Task: estimate the DFT (r2SCAN) result for neutral aluminum on the lanthanum site (Al<sub>La</sub>) in lanthanum palladium aluminum silicide La<sub>2</sub>Pd<sub>4</sub>Al<sub>3</sub>Si (P-4m2) (30-atom simulation cell, with respect to the elemental phases).
Answer: E<sub>f</sub> 3.15 eV

Task: estimate the DFT (PBEsol) result for a neutral zirconium vacancy defect (Vac<sub>Zr</sub>) in ZrCuGa intermetallic (F-43m) (48-atom simulation cell, with respect to the elemental phases).
Answer: E<sub>f</sub> 3.98 eV

Q: What does DFT (PBEsol) give for a neutral Zn vacancy (site 3 of 3) in MgCdZn6S8 (P-42m) (32-atom cell, from the pure elements)?
A: The E<sub>f</sub> is 4.12 eV.

Q: What does SG4 give for a neutral aluminum vacancy defect (Vac<sub>Al</sub>) (next to 8 Al and 4 Ti) in TiMoAl<sub>4</sub> intermetallic (I-4m2) (48-atom simulation cell, with respect to the elemental phases) (remark: doubtful: it includes the strain energy of another functional's geometry)?
A: The E<sub>f</sub> is 1.82 eV.

Q: What does DFT (r2SCAN) give for a neutral zinc vacancy defect (Vac<sub>Zn</sub>) (13-fold site) in BaLa<sub>2</sub>Zn<sub>3</sub> intermetallic (P4/mmm) (24-atom simulation cell, with respect to the elemental phases)?
A: The E<sub>f</sub> is 0.81 eV.

Task: estimate the PET-MAD-S 1.6 (machine-learned potential) result for a neutral Sb vacancy (next to 2 Y) in Ba3YSb3 (C2/c) (28-atom cell, from the pure elements).
Answer: E<sub>f</sub> 3.87 eV

Q: What does rMS-RPBEl give for a neutral tantalum vacancy defect (Vac<sub>Ta</sub>) (site 3 of 3) in Ta<sub>5</sub>Mo<sub>3</sub> intermetallic (P4/mmm) (32-atom host supercell, Mo-rich regime) (remark: doubtful: it includes the strain energy of another functional's geometry)?
A: The E<sub>f</sub> is 4.09 eV.

Q: What does DFT (r2SCAN) give for a neutral rhodium vacancy defect (Vac<sub>Rh</sub>) (next to 12 Rh) in MoRh<sub>7</sub> intermetallic (Fm-3m) (32-atom host supercell, Rh-rich regime)?
A: The E<sub>f</sub> is 1.93 eV.

Task: estimate the DFT (r2SCAN) result for a neutral Hg-on-Na antisite in Na2HgBr4 (Cmmm) (28-atom cell, from the pure elements).
Answer: E<sub>f</sub> 3.70 eV

Task: estimate the PET-MAD-S 1.6 (machine-learned potential) result for a neutral Ag vacancy in Ba2AgZn4Al3 (P-4m2) (40-atom cell, from the pure elements).
Answer: E<sub>f</sub> 0.76 eV

Q: What does r²SCAN+D3(BJ) give for a neutral Zn vacancy (site 3 of 6) in MgZn6O7 (R3m) (42-atom cell, from the pure elements) (remark: doubtful: it includes the strain energy of another functional's geometry)?
A: The E<sub>f</sub> is 6.27 eV.

Task: estimate the PET-MAD-S 1.6 (machine-learned potential) result for a neutral Ta vacancy in Hf3Ta2Ge3 (P63/mcm) (32-atom cell, from the pure elements).
Answer: E<sub>f</sub> 2.05 eV